Computed values

Formula  Space group  Method  Remark  Result
K2EuSnI6  C2, No. 5  r²SCAN  -  site magnetic moment (max.) 6.94 μ_B; saturation magnetization 0.17 T; energy of the lowest non-ferromagnetic order relative to the ferromagnetic state 0.0 meV per magnetic atom
Co3Fe3O6(BO3)2  P21/m, No. 11  r²SCAN  -  V/N 10.1 Å3/atom
KNb2MoF6  R-3m, No. 166  r2SCAN+U  the magnetic order is undecided  site magnetic moment (max.) 3.86 μ_B; saturation magnetization 0.01 T; unsigned degree of spin polarisation at E_F 10 %
LuAlF6  Fm-3m, No. 225  r²SCAN  -  ρ_calc 4.29 g/cm³; signed distance to the hull of all other phases (positive above) 36 meV per atom; cohesive energy 5.72 eV atom⁻¹
MoReO4Cl2  P21/m, No. 11  r2SCAN+rVV10  -  energy of the lowest non-ferromagnetic order relative to the ferromagnetic state -118.9 meV per magnetic atom
MgMn(OH)6  R3  r2SCAN+rVV10  -  calculated E_g^dir 3.26 eV
Mn2ZnAs2  P-4m2  r2SCAN+rVV10  -  formation energy per atom -0.32 eV atom⁻¹
Rb2LuYO4  P2/m, No. 10  r²SCAN  -  calculated E_g 3.82 eV
tetragonal Heusler Rh2FeSn  -  r²SCAN  -  ρ_calc 10.57 g/cm³; signed distance to the hull of all other phases (positive above) -22 meV per atom; cohesive energy 5.09 eV atom⁻¹; density of states at the Fermi level 0.26 per eV per atom
NaBeAlF6  F-43m, No. 216  r²SCAN  -  ρ_calc 3.20 g/cm³; cohesive energy 4.98 eV atom⁻¹
Tl2NiMnBr6  P4/mbm  r2SCAN+U+rVV10  -  ρ_calc 6.07 g/cm³
CdIBr  P3m1  GGA-PBE  -  net magnetization 0.00 μB per atom